Relaxed structures from a DFT study of an As dangling bond (backed by one Al, one Ga and one In) near the interface of Al2O3 on As-terminated In0.5Ga0.5As(001)

They can include metastable forms and reference structures, such as a clean host or a free molecule. Learned potentials proposed many of the starting structures, and made any amorphous part.

A reaction's end (Al58As56ClGa24H5In24O81), relaxed in HSE06:
249
Lattice="11.849 0 0 0 11.7451 0 -0.5169 -0.4714 31.2563" pbc="T T T"
As 0.976 0.823 0.247
As 7.958 2.084 0.213
As 4.093 4.518 0.193
Cl 5.736 6.069 0.298
As 8.204 7.857 0.273
As 10.633 4.859 0.412
As 0.658 6.48 0.499
As 3.55 9.563 0.678
As 9.7 9.778 0.658
In 11.786 2.804 1.588
In 5.829 8.808 1.588
In 5.781 2.889 1.731
Ga 2.688 11.612 1.667
Ga 8.573 0.043 1.763
Ga 2.623 5.701 1.932
Ga 9.021 6.006 1.868
In 11.757 8.633 1.89
As 4.144 1.346 3.108
As 10.101 1.43 3.144
As 7.403 4.451 3.118
As 4.176 7.25 3.169
As 7.307 10.221 3.241
As 1.406 4.13 3.339
As 1.422 10.187 3.309
As 10.18 7.331 3.523
Ga 8.695 2.873 4.606
Ga 2.858 2.767 4.736
In 5.709 5.761 4.67
Ga 2.797 8.664 4.691
In 11.601 11.641 4.685
In 5.688 11.665 4.696
In 11.725 5.681 4.811
Ga 8.685 8.779 4.795
As 7.334 1.395 6.111
As 1.424 1.315 6.156
As 4.191 4.259 6.188
As 10.035 4.26 6.188
As 1.452 7.22 6.201
As 7.29 7.25 6.162
As 4.138 10.158 6.169
As 10.061 10.215 6.234
Ga 8.68 -0.057 7.632
In 11.683 2.801 7.624
Ga 2.803 5.737 7.631
Ga 8.674 5.78 7.621
Ga 2.772 11.606 7.648
In 5.771 2.806 7.668
In 5.733 8.715 7.667
In 11.672 8.687 7.651
As 4.155 1.33 9.117
As 10.073 1.359 9.097
As 1.412 4.294 9.088
As 7.33 4.319 9.121
As 4.146 7.203 9.098
As 10.046 7.229 9.107
As 1.414 10.152 9.129
As 7.337 10.205 9.106
Ga 2.782 2.827 10.549
Ga 8.725 2.845 10.543
In 5.758 -0.111 10.621
In 11.658 -0.112 10.575
In 11.626 5.727 10.561
In 5.705 5.756 10.604
Ga 2.775 8.642 10.567
Ga 8.695 8.732 10.579
As 1.385 1.405 12.01
As 7.366 1.426 12.037
As 1.362 7.189 12.022
As 7.302 7.25 12.029
As 4.189 10.073 12.011
As 10.082 4.233 12.067
As 4.129 4.26 12.079
As 10.083 10.183 12.066
Ga 2.794 -0.136 13.317
Ga 8.656 5.732 13.42
Ga 8.761 -0.001 13.499
Ga 2.673 5.692 13.5
In -0.186 8.671 13.527
In -0.167 2.811 13.617
In 5.795 2.857 13.573
In 5.751 8.66 13.617
As 4.139 1.267 14.805
As 1.43 10.265 14.831
As 9.973 7.159 14.889
As 7.406 10.29 14.908
As 4.01 7.137 14.953
As 7.314 4.437 15.069
As 10.131 1.359 15.157
As 1.38 4.271 15.154
Ga 8.784 8.8 16.323
Ga 2.847 8.878 16.296
In 5.62 -0.182 16.381
Ga 2.775 2.547 16.417
Ga 8.701 2.949 16.477
In 11.523 5.805 16.498
In -0.083 -0.213 16.615
In 5.511 5.732 16.586
As 0.741 7.998 17.505
As 6.575 7.985 17.512
H 8.427 0.337 17.729
As 2.131 0.589 17.784
As 7.319 1.374 17.764
As 4.57 3.516 17.76
As 10.646 9.491 17.924
As 4.684 9.616 17.874
As 9.99 4.51 18.244
H 1.064 7.708 18.956
Al 3.006 3.945 19.443
O 9.585 -0.239 19.739
O 1.405 4.654 19.75
O 6.874 5.896 19.823
Al -0.169 3.738 19.862
Al 6.91 7.839 19.906
O -0.012 1.952 19.962
Al 8.628 5.708 19.971
Al 1.564 1.046 20.081
Al 7.461 1.738 20.192
O 6.934 9.608 20.193
O 4.504 0.347 20.315
O 8.769 7.481 20.393
Al 10.393 1.044 20.498
O 9.129 2.331 20.519
Al 8.318 10.668 20.515
O 3.817 5.157 20.56
Al 5.61 10.812 20.604
O 2.742 2.494 20.664
O 6.092 2.787 20.705
Al 4.497 1.956 20.762
O 7.108 0.161 20.936
Al 5.471 5.741 20.873
Al 2.128 5.831 21.042
O 5.446 7.506 21.084
O 1.12 -0.132 21.273
O 2.628 7.511 21.4
O 11.142 3.86 21.585
O 8.738 4.952 21.596
O 0.389 6.376 21.595
Al 9.83 8.242 21.655
O -0.318 8.877 21.837
O 9.127 9.871 21.871
Al 9.333 3.318 22.011
Al 4.134 8.311 22.004
O 4.725 10.027 22.004
O 10.492 0.728 22.274
O 6.238 5.118 22.398
Al 1.075 7.844 22.377
Al 0.636 10.389 22.359
O 4.415 2.644 22.495
Al 6.177 3.318 22.457
O 1.987 4.752 22.495
O 7.792 2.54 22.638
Al 0.189 4.975 22.624
Al 2.708 3.181 22.715
Al 7.92 5.883 22.914
O 9.26 7.161 22.977
O 1.921 9.388 23.02
Al 9.727 10.84 23.218
Al 11.411 1.833 23.321
O 1.234 2.414 23.285
Al 4.787 10.964 23.568
O 5.887 0.733 23.744
O 10.102 2.988 23.664
O 4.093 7.708 23.708
O 11.4 10.711 23.814
O 8.461 0.009 24.007
Al 7.465 1.471 24.009
O 3.535 0.496 24.104
O 1.221 7.295 24.077
O 7.079 7.025 24.236
O 6.117 3.14 24.306
O 11.437 5.163 24.306
Al 4.63 1.926 24.422
O 8.315 4.84 24.372
O 6.12 9.99 24.357
O 9.036 9.424 24.512
O 3.213 3.277 24.592
Al 8.797 7.702 24.617
Al 2.569 8.555 24.55
Al 5.378 7.164 24.775
O 3.756 9.95 24.837
Al 9.957 4.276 24.89
Al 7.699 10.433 24.944
O -0.022 1.374 24.987
Al 6.673 4.627 25.089
Al 1.526 2.37 25.185
O 5.096 5.458 25.246
Al 0.799 6.086 25.308
Al -0.129 -0.304 25.39
Al 3.018 -0.317 25.658
O 7.893 1.653 25.797
Al 3.578 4.596 25.777
O 2.455 5.881 25.913
O 9.579 6.964 25.944
O 1.351 10.724 25.942
Al 5.312 9.822 25.976
O 4.935 1.962 26.245
O 0.962 3.654 26.213
O 2.457 1.281 26.258
O 5.323 8.067 26.306
O 2.224 8.419 26.309
O 9.851 3.438 26.438
O 10.326 0.033 26.475
Al 9.516 1.651 26.595
O 7.102 10.224 26.579
Al 6.549 2.331 26.741
O 6.823 4.093 26.737
O 0.293 6.697 26.899
O 4.418 11.09 26.857
Al 10.578 7.535 27.242
O 11.149 9.232 27.263
Al 1.139 9.535 27.346
O 3.47 3.824 27.407
Al 3.494 2.01 27.511
Al 2.144 6.961 27.453
Al 1.098 3.63 27.947
Al 5.197 7.587 28.039
Al 10.622 10.805 27.976
O 3.837 6.475 28.188
Al 7.691 9.989 28.238
Al 9.68 3.69 28.291
Al 6.747 4.835 28.341
O 8.428 8.444 28.349
O 9.367 1.915 28.36
O 6.891 1.989 28.399
O 6.589 6.57 28.439
O 0.45 11.106 28.393
O 1.847 2.107 28.59
Al 4.749 11.196 28.619
O 11.346 4.071 28.669
O 1.674 5.255 28.679
O 1.791 8.426 28.659
O 9.041 11.096 28.694
O 8.452 4.889 28.765
O 10.342 6.726 28.826
O 4.693 9.124 28.772
O 4.445 1.305 28.875
Al 3.612 4.846 28.923
O 6.543 11.14 28.994
O 5.385 4.037 29.126
Al 8.445 6.853 29.108
O 2.964 11.024 29.137
Al 7.987 0.779 29.182
Al 1.552 0.448 29.331
Al -0.096 5.693 29.34
Al 3.062 9.28 29.581
Al 5.661 2.319 29.668
H 2.598 6.373 30.513
H 9.594 9.555 30.491
H 2.875 6.98 30.863

A reaction's end (Al58As56ClGa24H3In24O81), relaxed in HSE06:
247
Lattice="11.849 0 0 0 11.7451 0 -0.5169 -0.4714 31.2563" pbc="T T T"
As 0.972 0.81 0.242
As 7.953 2.09 0.214
As 4.063 4.565 0.188
Cl 5.588 6.243 0.153
As 8.186 7.864 0.264
As 10.683 4.897 0.401
As 0.704 6.546 0.493
As 9.69 9.78 0.649
As 3.462 9.4 0.659
In 11.809 2.815 1.571
In 5.785 8.824 1.602
Ga 2.671 11.515 1.623
Ga 8.57 0.049 1.748
In 5.753 2.922 1.712
Ga 9.026 6.019 1.838
Ga 2.629 5.751 1.934
In 11.741 8.652 1.901
As 4.128 1.32 3.051
As 10.107 1.44 3.121
As 7.4 4.466 3.089
As 4.188 7.248 3.206
As 7.301 10.229 3.228
As 1.42 4.146 3.321
As 1.415 10.181 3.329
As 10.171 7.326 3.515
Ga 8.695 2.878 4.579
In 5.68 -0.062 4.673
Ga 2.861 2.753 4.701
In 5.724 5.753 4.685
Ga 2.796 8.663 4.709
In 11.597 11.658 4.681
In 11.727 5.68 4.797
Ga 8.68 8.78 4.782
As 1.428 1.322 6.146
As 7.334 1.402 6.093
As 4.19 4.24 6.173
As 10.033 4.261 6.172
As 1.447 7.215 6.202
As 7.296 7.254 6.165
As 4.144 10.17 6.163
As 10.058 10.217 6.219
Ga 8.678 -0.055 7.618
In 11.681 2.805 7.612
Ga 2.805 5.727 7.619
Ga 8.68 5.781 7.616
In 11.667 8.691 7.644
Ga 2.774 11.611 7.641
In 5.773 2.803 7.662
In 5.732 8.721 7.661
As 4.157 1.33 9.113
As 10.074 1.358 9.085
As 1.412 4.292 9.082
As 7.333 4.319 9.113
As 4.146 7.199 9.086
As 10.048 7.23 9.103
As 1.415 10.153 9.119
As 7.339 10.208 9.099
Ga 2.783 2.826 10.544
Ga 8.727 2.843 10.535
In 5.76 -0.112 10.617
In 11.658 -0.112 10.567
In 11.63 5.727 10.557
In 5.707 5.756 10.596
Ga 2.775 8.64 10.556
Ga 8.695 8.732 10.573
As 1.385 1.404 12.005
As 7.368 1.425 12.032
As 1.365 7.189 12.017
As 7.303 7.249 12.023
As 4.19 10.07 12.004
As 10.084 4.231 12.06
As 4.131 4.26 12.073
As 10.085 10.183 12.06
Ga 2.796 -0.139 13.311
Ga 8.658 5.73 13.415
Ga 8.762 -0.002 13.495
Ga 2.675 5.691 13.496
In -0.185 8.67 13.522
In -0.166 2.809 13.612
In 5.797 2.856 13.569
In 5.752 8.659 13.612
As 4.141 1.264 14.8
As 1.432 10.264 14.827
As 4.012 7.136 14.949
As 9.974 7.157 14.884
As 7.406 10.288 14.904
As 7.316 4.435 15.066
As 10.133 1.358 15.154
As 1.382 4.269 15.15
Ga 8.785 8.799 16.32
Ga 2.849 8.877 16.292
In 5.622 -0.184 16.379
Ga 2.778 2.545 16.414
Ga 8.703 2.946 16.476
In 11.524 5.803 16.494
In -0.081 -0.215 16.612
In 5.514 5.73 16.583
As 0.742 7.997 17.499
As 6.577 7.983 17.512
H 8.428 0.335 17.729
As 2.133 0.588 17.782
As 7.321 1.372 17.764
As 4.572 3.515 17.757
As 10.647 9.49 17.92
As 4.686 9.613 17.872
As 9.993 4.509 18.245
H 1.066 7.705 18.95
Al 3.01 3.94 19.444
O 9.589 -0.24 19.741
O 1.409 4.651 19.752
O 6.877 5.894 19.823
Al -0.165 3.737 19.864
Al 6.913 7.838 19.907
O -0.009 1.95 19.964
Al 8.631 5.707 19.974
Al 1.566 1.044 20.081
Al 7.463 1.736 20.193
O 6.938 9.607 20.194
O 4.508 0.343 20.318
O 8.773 7.479 20.394
Al 10.395 1.044 20.501
O 9.131 2.33 20.521
Al 8.323 10.666 20.516
O 3.822 5.154 20.561
Al 5.615 10.809 20.61
O 2.746 2.49 20.662
O 6.093 2.783 20.708
Al 4.499 1.952 20.766
O 7.113 0.158 20.939
Al 5.474 5.739 20.874
Al 2.132 5.828 21.044
O 5.45 7.504 21.086
O 1.123 -0.136 21.273
O 2.633 7.508 21.403
O 11.145 3.858 21.587
O 8.74 4.95 21.599
O 0.394 6.372 21.597
Al 9.832 8.239 21.658
O -0.315 8.873 21.839
O 9.13 9.868 21.873
Al 9.335 3.317 22.014
Al 4.139 8.307 22.008
O 4.73 10.024 22.009
O 10.495 0.729 22.277
O 6.24 5.115 22.399
Al 1.079 7.84 22.379
Al 0.639 10.386 22.36
O 4.416 2.64 22.499
Al 6.179 3.315 22.46
O 1.992 4.75 22.498
O 7.794 2.538 22.641
Al 0.194 4.972 22.627
Al 2.712 3.18 22.725
Al 7.921 5.88 22.918
O 9.26 7.159 22.98
O 1.925 9.385 23.021
Al 9.73 10.838 23.219
Al 11.414 1.833 23.325
O 1.237 2.413 23.29
Al 4.791 10.961 23.573
O 5.892 0.731 23.748
O 10.106 2.989 23.667
O 4.098 7.705 23.712
O 11.403 10.71 23.814
O 8.464 0.005 24.009
Al 7.471 1.467 24.01
O 3.539 0.493 24.109
O 1.228 7.29 24.078
O 7.08 7.021 24.242
O 6.118 3.138 24.31
O 11.444 5.16 24.31
Al 4.634 1.923 24.427
O 8.317 4.837 24.376
O 6.123 9.986 24.363
O 9.039 9.42 24.516
O 3.217 3.274 24.598
Al 8.799 7.698 24.621
Al 2.573 8.553 24.552
Al 5.38 7.161 24.784
O 3.76 9.947 24.84
Al 9.961 4.278 24.894
Al 7.702 10.429 24.949
O -0.02 1.373 24.99
Al 6.676 4.624 25.095
Al 1.529 2.367 25.193
O 5.098 5.455 25.254
Al 0.805 6.086 25.312
Al -0.127 -0.306 25.391
Al 3.021 -0.321 25.662
O 7.9 1.653 25.796
Al 3.58 4.591 25.785
O 2.46 5.878 25.923
O 9.582 6.957 25.945
O 1.354 10.719 25.939
Al 5.314 9.819 25.982
O 4.938 1.958 26.249
O 0.972 3.65 26.223
O 2.46 1.276 26.264
O 5.322 8.063 26.315
O 2.227 8.413 26.31
O 9.857 3.438 26.441
O 10.331 0.032 26.479
Al 9.522 1.651 26.598
O 7.104 10.224 26.584
Al 6.554 2.325 26.74
O 6.826 4.087 26.742
O 0.294 6.694 26.901
O 4.414 11.081 26.867
Al 10.579 7.532 27.244
O 11.149 9.229 27.261
Al 1.14 9.527 27.341
O 3.474 3.823 27.418
Al 3.497 2.006 27.518
Al 2.142 6.956 27.463
Al 1.11 3.631 27.957
Al 10.63 10.803 27.978
Al 5.2 7.583 28.052
O 3.831 6.484 28.221
Al 7.696 9.986 28.242
Al 9.69 3.691 28.295
Al 6.751 4.827 28.346
O 8.432 8.439 28.344
O 9.376 1.916 28.365
O 6.898 1.976 28.395
O 6.593 6.562 28.436
O 0.463 11.098 28.388
O 1.854 2.101 28.597
Al 4.751 11.181 28.63
O 11.356 4.073 28.672
O 1.682 5.262 28.695
O 1.785 8.418 28.654
O 9.048 11.093 28.696
O 8.457 4.884 28.77
O 10.346 6.725 28.829
O 4.697 9.122 28.783
O 4.449 1.295 28.879
Al 3.614 4.846 28.936
O 6.548 11.131 29.003
O 5.393 4.025 29.137
Al 8.449 6.85 29.109
Al 7.997 0.777 29.186
O 2.975 11.01 29.172
Al 1.56 0.438 29.338
Al -0.089 5.698 29.347
Al 3.059 9.254 29.586
Al 5.67 2.306 29.663
H 9.604 9.553 30.487
